DFT results

Formula  Symmetry  System  Functional  Remark  Result
ligand-exchange pathway from TaH3I2 + BH3 to TaH4I + BH2I in the gas phase  -  -  ωB97X-D3(BJ)  -  entropy of reaction at 298 K and 1 bar 12.6 J/(mol K); reaction zero-point energy change ΔE_ZPE -4.2 kJ mol⁻¹
surface reaction HfBr2(a) → HfBr(a) + Br(a) on the Si termination of HfSi(210) (unit cell axes b < c < a)  -  -  rev-vdW-DF2  -  Hf-Br separation at the saddle point for the dissociating bond 3.52 Å; rigid-slab imaginary frequency at the first-order saddle point, given as a positive number 21 1/cm; transition-state net Bader charge of the adsorbate -0.28 e; ZPE difference between transition state and initial state -0.01 eV
fluorinated monoclinic HfO2(-111), with 18.3 F per nm²  -  one impact of a neutral 5 eV O atom, incident along the normal, on a line that passes 1.14 Å from F 1.0 Å above the top and 1.30 Å from Hf 0.5 Å below the top, slab at 0 K, at the moment of the greatest force on the projectile  RPBE on r2SCAN geometries  not checked against measurements; one trajectory, not a mean  potential energy change ΔE_pot from the resting slab and far-off projectile 3.21 eV
zinc-blende BAs  -  H_i defect, spin-polarized, total moment 0 μB at charge state +1 and 1 μB at charge state 0  r2SCAN + one-dimensional multiphonon theory with HSE06 coupling  other routes probably dominate; such values missed their lab check badly, and real capture can be far faster  direct non-radiative multiphonon capture cross-section for holes at 300 K, defect initially in charge state 0 1.6e-15 cm²
amorphous In-Ga oxide (In:Ga = 1:5)  -  O atom (of a hydroxyl; neighbours Ga at 1.98 Å (which has 5 O), In at 2.11 Å (4 O); H at 0.984 Å; 0.98 Å from the defect) at interstitial H (charge -1; as a hydroxyl; nearest metals Ga at 2.4 Å, In at 2.6 Å, Ga at 2.6 Å, Ga at 2.9 Å and In at 3.2 Å)  r²SCAN  not checked against measurements; a learned potential made the glass; metals trap two of the electrons, and in HSE06 such forms are almost never as stable as charge +1; includes a lasting rearrangement of the glass; without the cell's charged background, about 0.2 eV higher per unit of positive charge; with the core hole its sign may differ  O 1s BE shift (initial state only) vs. mean O BE of the defect-free film -0.13 eV; O 1s BE shift (initial state only, same atom, defective minus pristine) -0.27 eV
V2N  P-31m  Be_V defect  optB86b-vdW on r2SCAN geometries  not checked against measurements  solution energy of Be relative to bulk Be and bulk V 1.79 eV
ZrSiO4  I4_1/amd  P_Si-Y_Zr pair, charge +1, spin 1/2, about Cs symmetry, nucleus: Y with 8 O at 2.20 to 2.50 Å, part of the defect, 2.5 Å from the atom with the most spin  HSE06  the isotropic part lacks core polarization  ⁸⁹Y hyperfine A-tensor eigenvalue of smallest magnitude 2.44 MHz; intermediate-magnitude principal value of the ⁸⁹Y hyperfine tensor 2.52 MHz; ⁸⁹Y hyperfine A-tensor eigenvalue of largest magnitude 2.59 MHz
amorphous In-Ga-Zn oxide (In:Ga:Zn = 2:3:1)  -  H atom (neighbours In at 1.85 Å (which has 4 O), In at 1.91 Å (4 O); nearest O at 2.48 and 2.73 Å; H at 2.15 Å) at an O vacancy holding two H (charge 0; as two H on metals; the missing O was bonded to 1 In and 2 Ga; nearest metals Ga at 2.0 Å, In at 2.1 Å, Ga at 2.5 Å, In at 3.0 Å and Ga at 3.4 Å)  HSE06 on r2SCAN geometries  such values missed their lab check, which had only other elements; a learned potential made the glass  ²H quadrupole coupling C_Q (eQV_zz/h) 0.050 MHz; quadrupolar asymmetry parameter η_Q 0.60
O vacancy with added Cl near the interface of Al2O3 on cation-terminated In0.5Ga0.5As(001)  -  0.1 Å inside In0.5Ga0.5As from interface 1, the cation-terminated top In0.5Ga0.5As (001) surface capped by Al2O3  HSE06  one site in one model; one charge is only metastable; includes a wider rearrangement of the stack; its depth differs with its charge; this method missed its lab check  ε(+1/0) − E_VBM, In0.5Ga0.5As 1.20 eV; ε(+1/-1) − E_VBM, In0.5Ga0.5As 0.65 eV
ordered Ge0.25Si0.75  P-4m2  Ba_Ge defect, ordered phase of the alloy  DD-RSH-CAM  a charge may not be stable; this method missed its lab check  double acceptor level (1−/2−) below E_c 0.02 eV
a-Si:H (10% H, H12Si108 cell)  -  reaction Si-H + HCl → Si-Cl + H2 of one molecule with one Si-H bond, one 1.49 Å site chosen for a low transition-state energy, attacked Si having nearest neighbours H (1.49 Å) and Si (2.40, 2.44, 2.47 Å), leaving H having 1 Si  transition-state theory on r2SCAN+rVV10  not checked against measurements; a learned potential made the glass; other bonds change too; the highest of 2 saddles; a higher saddle may lie on the way; no tunnelling or back reaction  log10 prefactor (s⁻¹, incl. ZPE term, 25 °C) 12.5; base-10 logarithm of the unimolecular rate constant in s⁻¹ for reaction of the pre-reactive complex at 400 °C 4.6; log10 prefactor (s⁻¹, incl. ZPE term, 400 °C) 12.2; base-10 logarithm of the unimolecular rate constant in s⁻¹ for reaction of the pre-reactive complex at 900 °C 7.8; log10 prefactor (s⁻¹, incl. ZPE term, 900 °C) 12.2
4H-SiC  -  Al_Si-C_Si pair, 4H polytype, charge -1, on the Si site with 4 C at 1.88 to 1.89 Å, atom: C with 3 Si at 1.84 to 1.85 Å and 1 Al at 1.97 Å, 2.0 Å from the defect  PBEsol ΔSCF on r2SCAN geometries  such values missed their lab check  C 1s binding energy shift with respect to the corresponding site in the pristine bulk -1.06 eV; C 1s core-level binding energy shift relative to the average over C sites in the perfect crystal -1.09 eV